gas-phase dissociation BMe2(OAc)⁻ → BMe(OAc) + CH3⁻
functional: ωB97M-V//ωB97X-D3(BJ)
remark: not checked against measurements; the ion is at best metastable; a dipole-bound anion wouldn't show in this basis
dissociation energy at 0 K: 3.13 eV

gas-phase reaction SiCl3(OAc) → SiCl3 + OAc
functional: a collision-limit estimate on PBE0-D3(BJ)
remark: not checked against measurements
log₁₀ of the upper-bound high-pressure-limit rate coefficient in s⁻¹ at 200 °C: -30.0
log₁₀ of the upper-bound high-pressure-limit rate coefficient in s⁻¹ at 300 °C: -21.3
log₁₀ of the upper-bound high-pressure-limit rate coefficient in s⁻¹ at 400 °C: -15.2

*CH3NC(CH3)N + *O → *CH3C(N)NCH2 + *OH on Cu(111)
functional: optB88-vdW//rev-vdW-DF2
remark: the same calculation in rev-vdW-DF2 missed its lab check
activation energy E_a (reference: reactants adsorbed separately): 0.82 eV

free-standing (001) slab of monoclinic (P21/c) ZrO2 with 2 cation layers, 2 O replaced by 2 F apiece on each surface per 27 Å² cell
functional: r2SCAN+rVV10
remark: not checked against measurements
cation interlayer relaxation Δd_1,2 vs. bulk (counted from the surface inward, top and bottom averaged): 1.2 %

the reaction CH2CCH2* → CH2CCH* + H* on Mo(321)
functional: rev-vdW-DF2
C–H distance in the transition state, breaking bond: 1.43 Å
ν‡ (magnitude of the imaginary frequency, fixed slab): 791 cm^-1
total net Bader charge of the adsorbed species in the TS geometry: -1.55 e
zero-point energy contribution to the forward activation barrier: -0.11 eV

gaseous MoF6, name: molybdenum hexafluoride
functional: binary-encounter-Bethe (BEB) theory on Hartree-Fock orbitals with an ωB97M-V threshold
remark: not checked against measurements; Hartree-Fock's electronic state may differ from DFT's
total EI cross section (20 eV): 0.420 Å²
total EI cross section (30 eV): 2.89 Å²
total EI cross section (50 eV): 6.05 Å²
total EI cross section (70 eV): 7.59 Å²
total EI cross section (100 eV): 8.52 Å²
total EI cross section (200 eV): 8.26 Å²

indium monophosphide, hydrogen-on-phosphorus substitution, charge state +2, off-center H, free-carrier scattering neglected
functional: r2SCAN + T-matrix and Boltzmann transport
remark: this method missed its lab check on dopants that give free carriers; the defect's scattering is probably a little low
defect density required to reduce the lattice thermal conductivity by 10% at 300 K: 4.5e+17 cm⁻³
defect density required to reduce the lattice thermal conductivity by 50% at 300 K: 1.1e+19 cm⁻³

amorphous In-Ga-Zn-O (In:Ga:Zn = 4:2:3), Zn atom (bonded to 4 O; 2.32 Å from the defect) at interstitial H (charge +1; as a hydroxyl; nearest metals Zn at 2.3 Å, In at 2.6 Å, In at 2.6 Å, Zn at 2.6 Å and In at 3.0 Å)
functional: r²SCAN
remark: such values missed their lab check; a learned potential made the glass; the structure isn't a minimum in HSE06; includes a lasting rearrangement of the glass
⁶⁷Zn quadrupole coupling C_Q (eQV_zz/h): 26.9 MHz
electric field gradient asymmetry parameter: 0.76

F dopant at the O site of amorphous In-Zn-O with cation ratio In:Zn = 5:1, at an O site with original Zn–O bonds of 1.97 and 2.01 Å and In–O bonds of 2.16 and 2.18 Å
functional: HISS
remark: a learned potential made the glass; not checked against measurements; one site in one model
O vacancy filling energy relative to ½F2 (q = 0 empty, q = +1 filled, E_F at the CBM, negative if exothermic): -5.68 eV
O vacancy filling energy relative to ½F2 (q = +2 empty, q = +1 filled, E_F at the CBM, negative if exothermic): -4.89 eV

non-polar orthorhombic (Pbcn) Hf0.75Zr0.25O2 with uncompensated vacancies on 1.56% of the O sites, stress-free, one quasi-random Hf24Zr8O63 cell
functional: r²SCAN
remark: not checked against measurements
theoretical electronic band gap (counting any defect levels): 1.69 eV

thermal atomic layer deposition of Al3Ta from TaF5, followed by Al(CH3)2Cl and then H2, on the Al-terminated Al3Ta(110) surface, doses: 10 Pa for 2 s then 100 Pa for 10 s then 100 Pa for 10 s, with 5 s purges
functional: a mean-field microkinetic model on rev-vdW-DF2 (worse than guessing on published processes)
remark: this model missed its lab check; saturation is unsure, as dense layers rebuild the surface; self-limited growth, with solid C favoured; the amount may depend on the film's assumed reach; the outcome rests on a by-product's vapour pressure, which is very unsure
net Al deposition per ALD cycle at 400 °C: 14 atoms/nm²
net Ta deposition per ALD cycle at 400 °C: 4.6 atoms/nm²

pair of neutral Si and Cr atoms in vacuum, lowest-energy spin-unrestricted solution found
functional: scalar-relativistic r2SCAN
⟨S²⟩(R = 1.6 Å): 6.24
⟨S²⟩(R = 1.8 Å): 6.60
⟨S²⟩(R = 2 Å): 7.04

aqueous species VOF2(OH)(H2O)⁻, trigonal bipyramidal, doublet
functional: ωB97M-V/SMD//B3LYP-D4 with 12 explicit outer waters
combined IAO charge of all outer-sphere H2O molecules: -0.20 e

wurtzite AlN with Mg on 8.33% of the cation sites and Ge on 8.33% of the cation sites, stress-free, one quasi-random Al40Mg4Ge4N48 cell
functional: r2SCAN+rVV10
unit-cell volume per cation site: 21.19 Å^3
c/a ratio: 1.603
average internal cell parameter u, in units of c: 0.3815

α-cristobalite SiO2(101) with 4.9 single silanols per nm², etch step (*O)2(*S)SiF + HF(g) + H2O(g) → (*O)2SiF2 + *SH + H2O(g) (HF breaking the Si-S back bond, with H2O as the proton's relay; S in place of one of the site's O neighbours), 1.63 nm² cell
functional: r2SCAN+rVV10
E_HOMO − E_vac of the slab before reaction: -7.27 eV
vacuum-aligned LUMO level of the starting slab: -1.59 eV
transition-state shift in the cell's outward dipole moment, referenced to the surface before the step: 0.16 e Å

Si(100)-2×1 with the dangling bond of every dimer atom saturated by one F, etch step (*Si)SiF3 + HCl(g) → *SiH + SiClF3(g) (HCl breaking the last Si-Si back bond; once the site has reacted with 2 F2), simulation cell of 1.18 nm²
functional: HSE06-D3(BJ)//r2SCAN+rVV10 with a ωB97M-V cluster correction
remark: not checked against measurements
initial-state adsorption energy E_ad (negative for binding): -0.13 eV